First-principles data

crystal; space group; case; functional; remark; result
Al₆Sb₅As; Pm, monoclinic; -; GGA-PBEsol; -; electron band mass 0.13 m_0
Bi2Sb2SeS2Te3; -; sheet; r²SCAN; -; computed lowest direct bandgap 1.052 eV
InScN₂; P3m1, trigonal; -; SevenNet-0 (machine-learned potential); without LO-TO splitting; highest phonon wavenumber at q = 0 (without LO–TO splitting) 552 cm⁻¹
AlGa₂Sb₃; Imm2, orthorhombic; -; vdW-DF-cx; -; computed electronic band gap 0.32 eV